Calculated properties

[r²SCAN+rVV10] Tl2Y2US6 (space group C2/m): mean electron effective mass = 9.20 electron masses
[r2SCAN] Cu₃OF₅ (space group Pc): mean electron effective mass = 2.90 electron masses
[r²SCAN+rVV10] RhSeCl (space group P3m1): mean electron effective mass = 1.10 electron masses
[r²SCAN+rVV10] C₈H₁₈F₆O₆P₂S₂ (space group R3̄m): mean electron effective mass = 4.50 electron masses
[r2SCAN] MnZrSe₃ (space group C2/m): mean electron effective mass = 0.59 electron masses
[r2SCAN] CaAu₂O₄ (space group I4₁/a): mean electron effective mass = 2.50 electron masses
[r²SCAN+rVV10] Cs₂TiBr₄F₂ (space group C2/m): mean electron effective mass = 5.00 electron masses
[r²SCAN+rVV10] Rb2ThI4Br2 (space group C2/m): mean electron effective mass = 4.40 electron masses